Simulation summary

Boltzmann equation in PET-MAD, on a structure that the potential relaxed and DFT didn't run on zinc metaborate (ZnB2O4) [No. 62], temperature: 300 finished: off-diagonal fraction κOD/κL at room temperature (phonon Boltzmann transport, MLFF) = 1.69 %, four-phonon scattering rate normalized to the total rate for heat-carrying phonons at room temperature (BTE with MLP force constants) = 3.8 %, mean free path above which phonons carry half of the heat at room temperature (Boltzmann transport, machine-learned potential) = 107.2 nm, κph(300 K) along a from Boltzmann transport with a machine-learned force field = 17.12 W m⁻¹ K⁻¹, phononic thermal conductivity κph parallel to the crystallographic b axis at room temperature from the BTE with a machine learning potential (MLP) = 31.50 W m⁻¹ K⁻¹, κL along c at room temperature (MLIP-BTE) = 31.85 W m⁻¹ K⁻¹